reaction Ir(hfac)(CO)2* → Ir(CF3C(O)CC(CF3)O)(CO)2* + H* on Ir(211), hfac: hexafluoroacetylacetonate by optB88-vdW//rev-vdW-DF2 (remark: this method puts whole depositions too far uphill) → ΔE_rxn (species adsorbed separately) -0.03 eV